DFT results

With GGA-PBEsol, we obtain for Pb2MgSnTe4 (space group R3m, No. 160) a V/N of 31.0 Å³ per atom.
With SevenNet-0 (machine-learned potential), we obtain for ordered Cd0.8Hg0.2O (space group C2/m, No. 12) (+3.6% (001) biaxial strain) a V/N of 14.4 Å³ per atom.
With GGA-PBEsol, we obtain for ordered Rb0.5K0.5P3 (space group I422, No. 97) (remark: doubtful) a m_h* (harmonic average over directions) of 0.445 mₑ.
Calculations on ZnCoSe2 (space group P-4m2, No. 115) with rVV10 (remark: not the ground state) yield a bulk modulus B_0 of 26 GPa.